{"compound": "hexagonal BaPdGa", "space_group": "P63/mmc, hexagonal", "system": "substitutional Sr on the Ba site, doped with 25% strontium", "method": "rev-vdW-DF2", "density of states within about 0.4 eV of the Fermi level [states/eV per atom]": 0.740}
{"compound": "trigonal Ni2In3", "space_group": "P-3m1, trigonal", "system": "substitutional Re on the Ni site, site fraction 1/12", "method": "r2SCAN", "density of states within about 0.4 eV of the Fermi level [states/eV per atom]": 0.407}